DFT results

crystal, system, functional, remark, ⁶⁷Zn quadrupole coupling constant (C_Q) [MHz]
low-density a-InGaZnO₄ (ρ = 5.53 g/cm³), "Zn atom (bonded to 5 O; 3.07 Å from the defect) at interstitial H (charge -1; as a hydroxyl; nearest metals Zn at 2.3 Å, Zn at 2.4 Å, Ga at 3.0 Å, In at 3.0 Å and Zn at 3.0 Å)", HSE06 on r2SCAN geometries, "such values missed their lab check; a learned potential made the glass; metals trap two of the electrons, and in HSE06 such forms are almost never as stable as charge +1; includes a lasting rearrangement of the glass", 22.3